According to DFT (r2SCAN), Mg substituting for Al (site 7 of 7) in Al7P2As5 in R3m (1 in 28) (remark: doubtful: the moment doesn't fit the electron count, so bands are partly filled on this k-mesh) has a net spin moment of the cell of 0.556 μB and a largest spin moment on one atom of 0.071 μB.
At the PBE+D3(BJ) level, an Al_Sn center in NaAgSn intermetallic in P63/mmc, no. 194 (1 in every 12 substituted) (remark: doubtful: it includes the strain energy of another functional's geometry) shows a substitution energy of 0.6 eV.